We ran DFT-r2SCAN on interstitial S in TaN (space group P-62m) (most stable site, S takes a site of N and pushes that atom out, S next to 5 Ta and 6 N, host N displaced off the lattice sites) and found that its smallest ħω of the three localized S modes in a rigid host lattice is 56 meV, its second-lowest of the three local vibrational mode energies of S (host atoms fixed) is 60 meV and its energy of the highest of the three local vibrational modes of S in a frozen host lattice is 65 meV.